Calculations on tetragonal CaMnAs in P4/nmm, no. 129 (at 4.5 GPa) with HSE06 hybrid DFT yield a total magnetic moment per atom of 1.33 μ_B/atom. With r2SCAN+rVV10, we obtain for Ni5PdSi3 in Amm2 a DOS within ~0.2 eV of EF of 0.280 states/eV per atom. With r2SCAN meta-GGA, we obtain for orthorhombic Zr3GeAs in Cmcm, no. 63 a Debye temperature ΘD from the average sound velocity of 293.6 K. Calculations on rhombohedral MgCdZn2S4 in R3m, no. 160 (-0.75% isotropic strain within the (0001) plane) with PET-OMAD-S (machine-learned potential) yield a ΔE vs. the undeformed cell of 0.834 meV atom⁻¹ and a mean in-plane normal stress in the tension-positive convention of -0.855 GPa.